DFT results

PdPtIn2F12 [C2/m] by optB88-vdW (remark: doubtful: it includes the strain energy of another functional's geometry) => energy of mixing from PtInF6 and PdInF6 in the C2/m structure -16.70 meV/atom